First-principles data

Q: What does EAM (force field) give for FeAu₂Ni in P4/mmm (remark: not the ground state)?
A: The elastic stiffness c44 is 64.73 GPa, the isotropic Poisson ratio (VRH) is 0.376, the polycrystalline longitudinal sound velocity is 3.671 km/s, the speed of sound (shear waves, polycrystal) is 1.638 km/s and the θD^el is 227.6 K.